First-principles data

| Crystal | Space group | Case | Method | Remark | Enthalpy of formation [eV atom⁻¹] |
|---|---|---|---|---|---|
| orthorhombic ZnSr2SbP | Ima2 | - | HSE06 | - | -0.96 |
| tetragonal RuRb2Cl4Br2 | I4/mmm | - | r2SCAN | - | -1.43 |
| In2GaPSb2 | I-4m2 | - | r²SCAN+SOC | doubtful: it includes the strain energy of another functional's geometry | -0.24 |
| tetragonal ScLa2Ge2 | P4/mbm | - | PBEsol | - | -0.81 |
| monoclinic GaIn2TeSe2 | Cm | - | MACE-MPA-0+D3(BJ) (machine-learned potential) | - | -0.44 |
| monoclinic ScY5SiSe3S2 | Cm | - | PBEsol | - | -1.81 |
| monoclinic Sn6Pb6S8TeSe3 | Cm | - | MS-B86bl | doubtful: it includes the strain energy of another functional's geometry | -0.35 |
| Ti2Sn3S6Se4 | C2/m | - | rVV10 | - | -0.72 |
| monoclinic AuBS2 | P21 | - | PET-OMat-S (machine-learned potential) | - | -0.12 |
| InAl3BAs5 | R3m | - | PET-OMAD-S (machine-learned potential) | - | -0.14 |
| CuAgSn2Zn2Mn2Se8 | C2 | - | OFR2 | doubtful: it includes the strain energy of another functional's geometry | -0.42 |
| monoclinic GaIn3Se4 | Pm | two-dimensional crystal, 1-layer | rev-vdW-DF2 | - | -0.44 |